First-principles data

| formula | method | remark | E(substitutional F) − E(most stable F state there) [eV] | E(F_Rh + V_Rh pair) − E(most stable F state there) [eV] | energy of interstitial F above the most favourable F configuration there [eV] |
|---|---|---|---|---|---|
| volume diffusion of F in fcc Rh | RPBE | the same calculation in r2SCAN missed its lab check | 0.00 | 0.68 | 1.52 |